Calculations on Na₃Mn₂O₅ in C2/m with r2SCAN+U yield a maximum magnetic moment on an individual atom of 3.34 Bohr magnetons, a magnetic polarization J of 0.00 T and a magnetic energy difference ΔE = E_other − EFM (lowest-energy other order) of -17 meV per magnetic atom. Calculations on Mg2FeRuO6 in R3 with r2SCAN+U yield a maximum magnetic moment on an individual atom of 3.88 Bohr magnetons and a magnetic polarization J of 0.23 T. Calculations on VReSi2As2 in P21/m (no spin) with r2SCAN meta-GGA yield a mass density of 8.01 g/cm^3, a cohesive energy Ec of 4.86 eV/atom and a DOS(EF) of 0.10 per eV per atom. Calculations on AcNiSn2 in Cmcm with r2SCAN meta-GGA yield a mass density of 8.71 g/cm^3, a cohesive energy Ec of 4.34 eV/atom and a DOS(EF) of 0.452 per eV per atom. Measurements on SbSeI (Pnma) find a density of 5.88 g/cm³ (298 K, X-ray). With r2SCAN meta-GGA, we obtain for SbSeI in F4̄3m a mass density of 4.89 g/cm^3, a decomposition energy (negative if stable) of 20 meV/atom and a cohesive energy Ec of 2.45 eV/atom. Calculations on KLiNi2O4 in C2/m with r2SCAN+U yield a net magnetization of 0.0 μ_B/atom. Calculations on NdAgTe₂ in P3̄m1 with HSEsol (remark: 4f levels left out) yield a theoretical smallest direct band-gap energy Eg,dir of 1.30 eV. With r2SCAN meta-GGA, we obtain for TlYI4 in Pbcn a mass density of 4.65 g/cm^3, a decomposition energy (negative if stable) of 19 meV/atom and a cohesive energy Ec of 3.21 eV/atom. With DFT (PBEsol), we obtain for Tm₂S₃ in R3̄ a non-f band gap (PBEsol, valence from the Hubbard-I limit) of 2.1 eV. With r2SCAN+U, we obtain for Gd₂Ge₂WSiO₁₂ in C2 (remark: the magnetic order is undecided) a net magnetization of 0.8 μ_B/atom. Experimentally, Nb2C (β) has a formation enthalpy of -195 kJ/mol (298.15 K). Calculations on Nb2C in P-3m1 with DFT (PBE) yield a ΔEf of -0.5 eV/atom. With r2SCAN meta-GGA, we obtain for MgSi(OH)₆ in P2₁ a net magnetization of 0.0 μ_B/atom.